Formula & Symmetry & Method & Mean atomic volume [Å^3/atom] \\
\hline
IRaTe & P4bm, No. 100 & r²SCAN & 43.3 \\
LiTe$_3$Zr$_2$ & R3m, No. 160 & HSE & 24.2 \\
Ba2CdWO6 & C2/m & HSE & 14.6 \\
Bi2MgTe4 & R-3m & optB86b-vdW & 32.4 \\
B$_2$Tc$_3$Y & P6/mmm, No. 191 & r²SCAN & 13.8 \\
LiSrBi2I & P4/nmm & rev-vdW-DF2 & 30.8 \\
cubic Laves phase Be$_2$Ta & - & r²SCAN & 11.5 \\
La$_2$PbSe$_4$ & I-42d, No. 122 & r2SCAN+rVV10 & 27.0 \\
P$_2$Si$_3$ & C2/m, No. 12 & r²SCAN & 22.8 \\
Al$_3$Mn$_2$Th & P6/mmm, No. 191 & r²SCAN & 18.1 \\
CaCd$_2$ & Fd-3m, No. 227 & r²SCAN & 25.1 \\
Ag$_2$CdPd & I4/mmm, No. 139 & GGA-PBEsol & 16.6 \\
Bi$_2$MgNa$_4$ & R3m, No. 160 & r2SCAN+rVV10 & 28.1 \\
NaSSn & P-3m1, No. 164 & r2SCAN+rVV10 & 28.9 \\
Cs$_2$F$_3$KO$_3$W & R3m, No. 160 & r²SCAN & 19.0 \\
CCoLu & P4$_2$/mmc, No. 131 & r2SCAN+rVV10 & 14.1 \\